Calculated properties

When TaCp(NH) adsorbed on N-terminated ε-TaN(10-11) is calculated with optB88-vdW//rev-vdW-DF2 (remark: the same calculation in rev-vdW-DF2 missed its lab check), the formation energy (against Ta(s), CH4(g), NH3(g) and H2(g)) is 2.15 eV.